| compound | space group | case | method | remark | result |
|---|---|---|---|---|---|
| HfBe5 | P6/mmm, #191 | r2SCAN structure | r2SCAN with spin–orbit coupling | - | mean Fermi velocity 5.39 ×10⁵ m/s |
| missing O atom with 2 H atoms added, near the boundary of amorphous HfO2 on amorphous In3GaZn2O8 | - | 0.5 Å into the amorphous In3GaZn2O8 from interface 2 | TASK | one site in one model; shallow levels aren't counted; the passivant doesn't stay bonded at the defect; the defect moves or rebonds away from this site; its depth differs with its charge | stable charge with the Fermi level at the VBM of amorphous In3GaZn2O8 4 e; stable charge with the Fermi level at the CBM of amorphous In3GaZn2O8 2 e |
| a-InGaZnO (In:Ga:Zn = 10:1:1) | - | In atom (neighbours O at 2.08, 2.11, 2.14, 2.14 and 2.20 Å; nearest metal In at 3.15 Å; 2.43 Å from the defect) at an O vacancy (charge +2; the missing O was bonded to 4 In; nearest metals In at 2.3 Å, In at 2.4 Å, In at 2.4 Å, In at 2.8 Å and In at 3.4 Å) | r2SCAN | not checked against measurements; a learned potential made the glass; without the cell's charged background, about 0.2 eV higher per unit of positive charge; with the core hole its sign may differ | initial-state In 1s binding-energy shift (relative to its element's mean in the defect-free film) 0.29 eV; initial-state In 1s binding-energy shift (relative to the same atom without the defect) 0.43 eV |
| a-InGaZnO (In:Ga:Zn = 1:2:1) | - | O atom (bonded to 3 Ga at 1.83 to 2.08 Å), defect-free, quenched sample 2 | r2SCAN | such values missed their lab check; a learned potential made the glass | quadrupole coupling C_Q of ¹⁷O 5.52 MHz; field-gradient asymmetry η 0.21 |
| wurtzite AlN with Sc on 16.7% of the cation sites, with the dopants confined to every second basal plane | - | stress-free, Al40Sc8N48 cell, uniform polarization reversal through the layered hexagonal structure | r2SCAN+rVV10 | - | spontaneous polarization (half the charge switched along c) 124.4 μC/cm²; mean travel of the anions relative to the cations 1.145 Å; effective charge of an anion over its travel -2.97 e |
| cubic BP | - | tantalum-on-boron substitution (Ta_{B}), charge +2, Ta relaxed off the site, no free-carrier scattering, 1e20 defects/cm³ | PBEsol (partly with r2SCAN force constants) + T-matrix and Boltzmann transport | the same calculation in r2SCAN missed its lab check on dopants that give free carriers; from a small supercell, whose images affect the defect strongly | mean phonon-defect scattering rate (1.5 THz) 2.0 ns⁻¹; mean phonon-defect scattering rate (2 THz) 10 ns⁻¹; mean phonon-defect scattering rate (3 THz) 580 ns⁻¹; mean phonon-defect scattering rate (4 THz) 220 ns⁻¹; mean phonon-defect scattering rate (6 THz) 130 ns⁻¹; mean phonon-defect scattering rate (8 THz) 170 ns⁻¹ |
| La,F-codoped polar orthorhombic Hf0.5Zr0.5O2 (Pca2₁) with La on 6.25% of cation sites and F on 3.12% of anion sites | - | stress-free, one quasi-random Hf15Zr15La2O62F2 cell | HSE06 | not checked against measurements | lattice constant a 5.300 Å; lattice constant b 5.089 Å; lattice constant c 5.119 Å |
| interstitial H near the interface between nitrided SiO2 and the polar faces of 4H-SiC | - | 1.1 Å into the amorphous SiO2 from interface 1, the Si face, (0001), of 4H-SiC against nitrided SiO2, bonded to 1 C at charge +2, bonded to 1 Si at charge -1 | r2SCAN | one site in one model; shallow levels aren't counted | stable charge with the Fermi level at the VBM of 4H-SiC 1 e; stable charge with the Fermi level at the CBM of 4H-SiC -1 e |
| an adatom of Si on free-standing monolayer 2H-MoS2 | - | - | r2SCAN+rVV10 | the carrier is lower when delocalised; such values missed their lab check | transition level above valence band (0/-1) 2.22 eV; transition level below conduction band (0/-1) -0.45 eV; transition level relative to the vacuum level (0/-1) -3.94 eV |
| Mo-on-Mo(110) ALD (thermal, first reactant Mo((CH3)3CN)2Cl2, second reactant H2O2) | - | doses: 10 Pa for 2 s then 100 Pa for 10 s, with 5 s purges | a mean-field microkinetic model on rev-vdW-DF2 (worse than guessing on published processes) | this model missed its lab check; the model has no sink for the precursor's carbon, so any that stays limits growth; saturation is unsure, as dense layers rebuild the surface; no growth of Mo, with solid C favoured; that may be false, as this functional puts deposition too far uphill | net Mo growth per cycle (100 °C) 0.00 atoms/nm² |
| ruthenium (10-11) substrate carrying an adsorbed layer of atomic hydrogen | - | 0.93 nm² cell | r2SCAN+rVV10//rev-vdW-DF2 | - | mean formation energy per adsorbate (17.3 per nm², against H2(g)) -0.60 eV; mean formation energy per adsorbate (22.7 per nm², against H2(g)) -0.52 eV; mean formation energy per adsorbate (23.8 per nm², against H2(g)) -0.49 eV |
| gaseous TiH(NHMe)3 | - | name: hydridotris(methylamido)titanium | B2GP-PLYP-D3(BJ)//ωB97X-D3(BJ) | not checked against measurements | vertical ionization energy 8.65 eV; adiabatic ionization energy (the cation is rearranged) 6.38 eV; adiabatic electron affinity 0.14 eV; anion vertical detachment energy 0.67 eV |
| bare tungsten(110) | - | reaction [S]* + Ta(NtBu)(NMe2)3 → NMe2* + [S]Ta(NtBu)(NMe2)2* (Ta(NtBu)(NMe2)3 = (tert-butylimido)tris(dimethylamido)tantalum) at a full inhibitor layer of butanethiol (bound by BuSH → C4H9* + S* + ½ H2; 2.7 per nm²), 1.48 nm² cell | r2SCAN+rVV10 | not checked against measurements; the separated products may be too high | reaction energy (from the separated reactants to the separated products) 3.18 eV |
| Si(100)-(2×1), with one H on each dimer atom | - | S atom (in ClOS; bonded to O and Cl) of reacted SOCl2 (split into ClOS (on Si) and Cl (on Si)), coverage 0.85 per nm² | r2SCAN on r2SCAN+rVV10 geometries | other products may be lower; less sure, as electrons probably drifted into a level that the hole pulls down | Bader charge of S (with the core hole, counting its charge) 0.71 e; adsorbate's gain of Bader electrons with the core hole (which overstates the charge transfer) 0.37 |
| wurtzite GaN with Zn on 16.7% of the cation sites and Zr on 16.7% of the cation sites | - | (0001) film at -2% biaxial strain, one quasi-random Ga32Zn8Zr8N48 cell | LDA | not checked against measurements | lattice constant a 3.173 Å; lattice constant c 5.259 Å |
| unimolecular decomposition of ZrF3(g) to ZrF2(g) and F(g) | - | - | PBE0-D3(BJ)//ωB97X-D3(BJ) | not checked against measurements; a ground state's spin is unsure | bond dissociation energy at 0 K 6.77 eV |